Computed values

compound	space group	case	functional	result
AgVO3	R3c	-	r2SCAN, an upper bound	depth of the polar well 96.2 meV per atom
aluminum titanate	Pnma	-	r2SCAN, harmonic	top of the phonon spectrum by r2SCAN 989 cm⁻¹; lowest frequency by r2SCAN among the waves that double the primitive cell (negative if imaginary) 76 cm⁻¹; ratio of the lowest phonon gap's upper edge to its lower (1 if there is no gap) by r2SCAN 1
Zn2SnAs2Se	I-4m2	-	r²SCAN	shear modulus 34 GPa; Young's modulus 86 GPa
Pb4Bi3	P63/m	(0001) facet	r2SCAN+rVV10	work function 3.73 eV
Re2OsB6	P63/mmc	-	phonons alone in r2SCAN, at 300 K	mean free path of electrons at 300 K in r2SCAN 20.4 nm
Pb3Hf2O9F2	C2/c	-	r2SCAN+rVV10	magnetic moment 0.00 μB per atom
NaPd3Tl5	C2/m	non-spin-polarized	r²SCAN	density 10.42 g/cm³; cohesive energy 2.81 eV/atom; states at Fermi level 0.447 per eV per atom
AuAlSeS	R3m	-	r²SCAN	volume 21.1 Å³ per atom
sodium indate	R-3m	-	r²SCAN	mean energy of the longitudinal polar phonons 65 meV; electronic permittivity behind the polarons 3.58; static permittivity behind the polarons 9.7
Bi2HfO4Se	P21/c	-	r2SCAN+rVV10	magnetic moment 0.00 μB per atom
Al4BiSb3	R3m	-	r²SCAN	bulk modulus 53 GPa
Sc4SnS8	C2/m	-	r²SCAN	computed least direct gap 1.85 eV